1. sp²-hybridized amorphous BN, one N2 molecule, lowest-energy interstitial site of one cell, centre 2.74 Å from the nearest pristine host atom, shortest contact with the host N···B 2.82 Å, static configuration: r2SCAN+rVV10 (remark: the glass is a bond-switching model; for the intact gas, which may also react with the glass) harmonic wavenumber ν̃ of the highest-frequency guest mode in a rigid glass matrix 2480 cm-1, 2nd highest harmonic frequency of the guest (host atoms fixed) 230 cm-1, guest harm. vib. freq. (3rd highest, glass fixed) 170 cm-1, harmonic vibrational frequency of the guest's 4th highest mode with the glass atoms frozen 120 cm-1, harmonic vibrational frequency of the guest's 5th highest mode with the glass atoms frozen 110 cm-1, harmonic vibrational frequency of the guest's 6th highest mode with the glass atoms frozen 60 cm-1
2. hydrogenated silicon nitride glass (SiN:H, H atomic fraction 20%) represented by Si44N62H26, one H2O molecule, guest at the saddle point in one glass model's migration bottleneck, inside a ring with 9 Si and 9 N members, centred 1.4 Å from the nearest atom before gas insertion, tightest contact H to N 1.49 Å: r2SCAN+rVV10 (remark: the glass is a bond-switching model; for the intact gas, which may also react with the glass) harmonic wavenumber ν̃ of the highest-frequency guest mode in a rigid glass matrix 3670 cm-1, 2nd highest harmonic frequency of the guest (host atoms fixed) 2990 cm-1, guest harm. vib. freq. (3rd highest, glass fixed) 1660 cm-1, harmonic vibrational frequency of the guest's 4th highest mode with the glass atoms frozen 940 cm-1, harmonic vibrational frequency of the guest's 5th highest mode with the glass atoms frozen 690 cm-1, harmonic vibrational frequency of the guest's 6th highest mode with the glass atoms frozen 500 cm-1
3. organosilica glass (SiCOH) with Si:CH3 = 3:1 (model composition Si30C10O55H30), one CH4 molecule, solute at rest in its lowest-energy site in one amorphous cell, centred 3.07 Å from the nearest atom of the solute-free host, minimum solute–host separation r(H–H) = 2.87 Å: r2SCAN+rVV10 (remark: the glass is a bond-switching model) harmonic wavenumber ν̃ of the highest-frequency guest mode in a rigid glass matrix 3130 cm-1, 2nd highest harmonic frequency of the guest (host atoms fixed) 3120 cm-1, guest harm. vib. freq. (3rd highest, glass fixed) 3120 cm-1, harmonic vibrational frequency of the guest's 4th highest mode with the glass atoms frozen 3000 cm-1, harmonic vibrational frequency of the guest's 5th highest mode with the glass atoms frozen 1540 cm-1, harmonic vibrational frequency of the guest's 6th highest mode with the glass atoms frozen 1540 cm-1
4. organosilicate glass (SiCOH) with CH3/Si = 2/3 (Si27C18O45H54 model), one Xe atom, saddle point at a single cell's diffusion bottleneck, whose center is 1.86 Å from the closest atom of the guest-free glass, closest contact d(Xe–H) = 3.00 Å: r2SCAN+rVV10 (remark: the glass is a bond-switching model; one of the path's saddles is unconfirmed, so the barrier may be too low; a lower path may be missing) harmonic wavenumber ν̃ of the highest-frequency guest mode in a rigid glass matrix 70 cm-1, 2nd highest harmonic frequency of the guest (host atoms fixed) 60 cm-1
5. Si28B6P4O75 model of BPSG with three B and two P for every 14 Si, one CO molecule, lowest-energy interstitial site of one cell, centre 3.05 Å from the nearest pristine host atom, shortest contact with the host C···B 2.91 Å, static configuration: r2SCAN+rVV10 (remark: the glass is a bond-switching model) harmonic wavenumber ν̃ of the highest-frequency guest mode in a rigid glass matrix 2180 cm-1, 2nd highest harmonic frequency of the guest (host atoms fixed) 190 cm-1, guest harm. vib. freq. (3rd highest, glass fixed) 140 cm-1, harmonic vibrational frequency of the guest's 4th highest mode with the glass atoms frozen 120 cm-1, harmonic vibrational frequency of the guest's 5th highest mode with the glass atoms frozen 70 cm-1, harmonic vibrational frequency of the guest's 6th highest mode with the glass atoms frozen 50 cm-1
6. SiO2 glass, one HCl molecule, guest at the saddle point in one glass model's migration bottleneck, inside a ring with 8 Si and 8 O members, centred 2.03 Å from the nearest atom before gas insertion, tightest contact H to O 1.91 Å: r2SCAN+rVV10 (remark: a learned potential made the glass) harmonic wavenumber ν̃ of the highest-frequency guest mode in a rigid glass matrix 2800 cm-1, 2nd highest harmonic frequency of the guest (host atoms fixed) 560 cm-1, guest harm. vib. freq. (3rd highest, glass fixed) 280 cm-1, harmonic vibrational frequency of the guest's 4th highest mode with the glass atoms frozen 250 cm-1, harmonic vibrational frequency of the guest's 5th highest mode with the glass atoms frozen 170 cm-1
7. Si2N2O glass, one N2 molecule, lowest-energy interstitial site of one cell, centre 2.48 Å from the nearest pristine host atom, shortest contact with the host N···O 2.48 Å, static configuration: r2SCAN+rVV10 (remark: a learned potential made the glass; for the intact gas, which may also react with the glass) harmonic wavenumber ν̃ of the highest-frequency guest mode in a rigid glass matrix 2490 cm-1, 2nd highest harmonic frequency of the guest (host atoms fixed) 270 cm-1, guest harm. vib. freq. (3rd highest, glass fixed) 230 cm-1, harmonic vibrational frequency of the guest's 4th highest mode with the glass atoms frozen 210 cm-1, harmonic vibrational frequency of the guest's 5th highest mode with the glass atoms frozen 170 cm-1, harmonic vibrational frequency of the guest's 6th highest mode with the glass atoms frozen 140 cm-1
8. hydrogenated amorphous silicon carbonitride (SiCN:H) with 21% H (modelled as Si46N32C26H28), one CO molecule, at one cell's lowest site, centred 2.15 Å from the nearest atom of the undisturbed glass, closest contact O to H 2.08 Å, at rest: r2SCAN+rVV10 (remark: the glass is a bond-switching model; for the intact gas, which may also react with the glass) harmonic wavenumber ν̃ of the highest-frequency guest mode in a rigid glass matrix 2140 cm-1, 2nd highest harmonic frequency of the guest (host atoms fixed) 240 cm-1, guest harm. vib. freq. (3rd highest, glass fixed) 190 cm-1, harmonic vibrational frequency of the guest's 4th highest mode with the glass atoms frozen 160 cm-1, harmonic vibrational frequency of the guest's 5th highest mode with the glass atoms frozen 130 cm-1, harmonic vibrational frequency of the guest's 6th highest mode with the glass atoms frozen 100 cm-1
9. a-SiC:H with 42 at.% H (modeled as Si40C44H60), one Cl2 molecule, lowest-energy interstitial site of one cell, centre 2.26 Å from the nearest pristine host atom, shortest contact with the host Cl···H 2.22 Å, static configuration: r2SCAN+rVV10 (remark: the glass is a bond-switching model; for the intact gas, which may also react with the glass) harmonic wavenumber ν̃ of the highest-frequency guest mode in a rigid glass matrix 370 cm-1, 2nd highest harmonic frequency of the guest (host atoms fixed) 210 cm-1, guest harm. vib. freq. (3rd highest, glass fixed) 170 cm-1, harmonic vibrational frequency of the guest's 4th highest mode with the glass atoms frozen 160 cm-1, harmonic vibrational frequency of the guest's 5th highest mode with the glass atoms frozen 140 cm-1, harmonic vibrational frequency of the guest's 6th highest mode with the glass atoms frozen 100 cm-1
10. phosphosilicate glass (PSG) with P:Si = 1:8 (Si32P4O74 model), one CO molecule, saddle-point configuration at one model cell's migration bottleneck, inside a ring containing 9 Si, 1 P and 10 O, centre 2.13 Å from the nearest atom of the guest-free glass, minimum guest–host distance 2.47 Å (C–O): r2SCAN+rVV10 (remark: the glass is a bond-switching model) harmonic wavenumber ν̃ of the highest-frequency guest mode in a rigid glass matrix 2130 cm-1, 2nd highest harmonic frequency of the guest (host atoms fixed) 380 cm-1, guest harm. vib. freq. (3rd highest, glass fixed) 250 cm-1, harmonic vibrational frequency of the guest's 4th highest mode with the glass atoms frozen 210 cm-1, harmonic vibrational frequency of the guest's 5th highest mode with the glass atoms frozen 160 cm-1
11. organosilicate glass (SiCOH) with one methyl group to each Si (modelled as Si22C22O33H66), one NH3 molecule, at one cell's bottleneck, centred 1.61 Å from the nearest atom of the undisturbed glass, closest contact H to H 1.97 Å, at the transition state: r2SCAN+rVV10 (remark: the glass is a bond-switching model; one of the path's saddles is unconfirmed, so the barrier may be too low; a lower path may be missing; the top is approximate, as no saddle converged) harmonic wavenumber ν̃ of the highest-frequency guest mode in a rigid glass matrix 3590 cm-1, 2nd highest harmonic frequency of the guest (host atoms fixed) 3550 cm-1, guest harm. vib. freq. (3rd highest, glass fixed) 3450 cm-1, harmonic vibrational frequency of the guest's 4th highest mode with the glass atoms frozen 1650 cm-1, harmonic vibrational frequency of the guest's 5th highest mode with the glass atoms frozen 1640 cm-1, harmonic vibrational frequency of the guest's 6th highest mode with the glass atoms frozen 1100 cm-1
12. bridged organosilica glass (SiCOH) with 25% CH2 and 75% O bridges (simulated as Si32C16O48H32), one triplet O2 molecule, lowest-energy interstitial site of one cell, centre 2.75 Å from the nearest pristine host atom, shortest contact with the host O···H 2.65 Å, static configuration: r2SCAN+rVV10 (remark: the glass is a bond-switching model; the search can miss sites where the gas takes an electron or reacts) harmonic wavenumber ν̃ of the highest-frequency guest mode in a rigid glass matrix 1630 cm-1, 2nd highest harmonic frequency of the guest (host atoms fixed) 70 cm-1, guest harm. vib. freq. (3rd highest, glass fixed) 60 cm-1, harmonic vibrational frequency of the guest's 4th highest mode with the glass atoms frozen 50 cm-1, harmonic vibrational frequency of the guest's 5th highest mode with the glass atoms frozen 40 cm-1, harmonic vibrational frequency of the guest's 6th highest mode with the glass atoms frozen 30 cm-1
13. amorphous SiBCN with 8% H (modelled as Si28B24N54C8H10), one CH4 molecule, at one cell's lowest site, centred 2.61 Å from the nearest atom of the undisturbed glass, closest contact H to H 2.04 Å, at rest: r2SCAN+rVV10 (remark: the glass is a bond-switching model; bonds of the glass change; for the intact gas, which may also react with the glass; counted from a lower form of the glass) harmonic vibrational frequency of the guest's 7th highest mode with the glass atoms frozen 1340 cm-1, harmonic vibrational frequency of the guest's 8th highest mode with the glass atoms frozen 1310 cm-1, harmonic vibrational frequency of the guest's 9th highest mode with the glass atoms frozen 1300 cm-1, harmonic vibrational frequency of the guest's 10th highest mode with the glass atoms frozen 330 cm-1, harmonic vibrational frequency of the guest's 11th highest mode with the glass atoms frozen 330 cm-1, harmonic vibrational frequency of the guest's 12th highest mode with the glass atoms frozen 290 cm-1
14. hydrogenated amorphous carbon (a-C:H) with 36% H (modelled as C96H54), one CH4 molecule, at one cell's lowest site, centred 2.63 Å from the nearest atom of the undisturbed glass, closest contact H to H 2.10 Å, at rest: r2SCAN+rVV10 (remark: the glass is a bond-switching model) harmonic wavenumber ν̃ of the highest-frequency guest mode in a rigid glass matrix 3150 cm-1, 2nd highest harmonic frequency of the guest (host atoms fixed) 3140 cm-1, guest harm. vib. freq. (3rd highest, glass fixed) 3110 cm-1, harmonic vibrational frequency of the guest's 4th highest mode with the glass atoms frozen 3000 cm-1, harmonic vibrational frequency of the guest's 5th highest mode with the glass atoms frozen 1540 cm-1, harmonic vibrational frequency of the guest's 6th highest mode with the glass atoms frozen 1530 cm-1
15. SiO2 glass with six Si atoms per OH group (represented by Si36O75H6), one CO molecule, lowest-energy interstitial site of one cell, centre 3.06 Å from the nearest pristine host atom, shortest contact with the host C···H 2.16 Å, static configuration: r2SCAN+rVV10 (remark: the glass is a bond-switching model) harmonic wavenumber ν̃ of the highest-frequency guest mode in a rigid glass matrix 2200 cm-1, 2nd highest harmonic frequency of the guest (host atoms fixed) 200 cm-1, guest harm. vib. freq. (3rd highest, glass fixed) 160 cm-1, harmonic vibrational frequency of the guest's 4th highest mode with the glass atoms frozen 100 cm-1, harmonic vibrational frequency of the guest's 5th highest mode with the glass atoms frozen 100 cm-1, harmonic vibrational frequency of the guest's 6th highest mode with the glass atoms frozen 80 cm-1
16. amorphous Sc2O3, one H2O molecule, at one cell's lowest site, centred 2.3 Å from the nearest atom of the undisturbed glass, closest contact H to O 1.46 Å, at rest: r2SCAN+rVV10 (remark: a learned potential made the glass; for the intact gas, which may also react with the glass) harmonic wavenumber ν̃ of the highest-frequency guest mode in a rigid glass matrix 2920 cm-1, 2nd highest harmonic frequency of the guest (host atoms fixed) 2260 cm-1, guest harm. vib. freq. (3rd highest, glass fixed) 1600 cm-1, harmonic vibrational frequency of the guest's 4th highest mode with the glass atoms frozen 1180 cm-1, harmonic vibrational frequency of the guest's 5th highest mode with the glass atoms frozen 880 cm-1, harmonic vibrational frequency of the guest's 6th highest mode with the glass atoms frozen 800 cm-1
17. H-free amorphous silicon oxycarbide with 9 at.% C (Si42C10O64 model), one HCl molecule, guest at the saddle point in one glass model's migration bottleneck, inside a ring with 9 Si and 9 O members, centred 2.43 Å from the nearest atom before gas insertion, tightest contact H to O 2.16 Å: r2SCAN+rVV10 (remark: the glass is a bond-switching model; for the intact gas, which may also react with the glass; the top is approximate, as no saddle converged) harmonic wavenumber ν̃ of the highest-frequency guest mode in a rigid glass matrix 2920 cm-1, 2nd highest harmonic frequency of the guest (host atoms fixed) 510 cm-1, guest harm. vib. freq. (3rd highest, glass fixed) 280 cm-1, harmonic vibrational frequency of the guest's 4th highest mode with the glass atoms frozen 210 cm-1, harmonic vibrational frequency of the guest's 5th highest mode with the glass atoms frozen 170 cm-1
18. amorphous Si4O5N2, one CH4 molecule, at one cell's lowest site, centred 2.84 Å from the nearest atom of the undisturbed glass, closest contact H to O 2.54 Å, at rest: r2SCAN+rVV10 (remark: a learned potential made the glass) harmonic vibrational frequency of the guest's 13th highest mode with the glass atoms frozen 180 cm-1, harmonic vibrational frequency of the guest's 14th highest mode with the glass atoms frozen 150 cm-1, harmonic vibrational frequency of the guest's 15th highest mode with the glass atoms frozen 100 cm-1
19. amorphous Si3N4, one Ne atom, at one cell's lowest site, centred 2.35 Å from the nearest atom of the undisturbed glass, closest contact Ne to N 2.45 Å, at rest: r2SCAN+rVV10 (remark: a learned potential made the glass) harmonic wavenumber ν̃ of the highest-frequency guest mode in a rigid glass matrix 290 cm-1, 2nd highest harmonic frequency of the guest (host atoms fixed) 210 cm-1, guest harm. vib. freq. (3rd highest, glass fixed) 150 cm-1
20. amorphous SiCN:H dielectric whose H atomic fraction is 39% (represented by Si36N22C28H54), one CH4 molecule, solute at rest in its lowest-energy site in one amorphous cell, centred 2.81 Å from the nearest atom of the solute-free host, minimum solute–host separation r(H–H) = 2.33 Å: r2SCAN+rVV10 (remark: the glass is a bond-switching model) harmonic wavenumber ν̃ of the highest-frequency guest mode in a rigid glass matrix 3120 cm-1, 2nd highest harmonic frequency of the guest (host atoms fixed) 3120 cm-1, guest harm. vib. freq. (3rd highest, glass fixed) 3110 cm-1, harmonic vibrational frequency of the guest's 4th highest mode with the glass atoms frozen 2990 cm-1, harmonic vibrational frequency of the guest's 5th highest mode with the glass atoms frozen 1540 cm-1, harmonic vibrational frequency of the guest's 6th highest mode with the glass atoms frozen 1540 cm-1
21. a-SiOCN containing 11 at.% H (Si40O40N18C10H14 cell), one CH4 molecule, saddle-point configuration at one model cell's migration bottleneck, inside a ring containing 7 Si, 2 N and 5 O, centre 1.83 Å from the nearest atom of the guest-free glass, minimum guest–host distance 1.96 Å (H–O): r2SCAN+rVV10 (remark: the glass is a bond-switching model) harmonic wavenumber ν̃ of the highest-frequency guest mode in a rigid glass matrix 3300 cm-1, 2nd highest harmonic frequency of the guest (host atoms fixed) 3210 cm-1, guest harm. vib. freq. (3rd highest, glass fixed) 3200 cm-1, harmonic vibrational frequency of the guest's 4th highest mode with the glass atoms frozen 3070 cm-1, harmonic vibrational frequency of the guest's 5th highest mode with the glass atoms frozen 1600 cm-1, harmonic vibrational frequency of the guest's 6th highest mode with the glass atoms frozen 1570 cm-1
22. hydrogenated amorphous silicon, with 10% H (modelled as H12Si108), one HCl molecule, at one cell's lowest site, centred 2.2 Å from the nearest atom of the undisturbed glass, closest contact H to H 2.34 Å, at rest: r2SCAN+rVV10 (remark: a learned potential made the glass; for the intact gas, which may also react with the glass) harmonic wavenumber ν̃ of the highest-frequency guest mode in a rigid glass matrix 2430 cm-1, 2nd highest harmonic frequency of the guest (host atoms fixed) 320 cm-1, guest harm. vib. freq. (3rd highest, glass fixed) 280 cm-1, harmonic vibrational frequency of the guest's 4th highest mode with the glass atoms frozen 170 cm-1, harmonic vibrational frequency of the guest's 5th highest mode with the glass atoms frozen 100 cm-1, harmonic vibrational frequency of the guest's 6th highest mode with the glass atoms frozen 80 cm-1
23. AlN glass, one H2O molecule, lowest-energy interstitial site of one cell, centre 1.83 Å from the nearest pristine host atom, shortest contact with the host H···N 1.36 Å, static configuration: r2SCAN+rVV10 (remark: a learned potential made the glass; bonds of the glass change; for the intact gas, which may also react with the glass) harmonic vibrational frequency of the guest's 7th highest mode with the glass atoms frozen 670 cm-1, harmonic vibrational frequency of the guest's 8th highest mode with the glass atoms frozen 450 cm-1, harmonic vibrational frequency of the guest's 9th highest mode with the glass atoms frozen 310 cm-1